When the reaction Ta(NtBu)(NMe2)3 → Ta(NtBu)(NMe2)2* + NMe2* (Ta(NtBu)(NMe2)3 = (tert-butylimido)tris(dimethylamido)tantalum) on pristine Mo(110) (1.12 nm² cell) is calculated with r2SCAN+rVV10, the d_TS(Ta–N) of the bond cleaved in the reaction is 3.08 Å and the lower bound on the magnitude of the imaginary vibrational frequency at the transition state is 40 cm^-1.